Computed values

We ran HSEsol+SOC on PtW in Pmma and found that its density of states within about 0.2 eV of the Fermi level is 0.409 states/eV per atom and its mean Fermi velocity is 5.326 10⁵ m/s.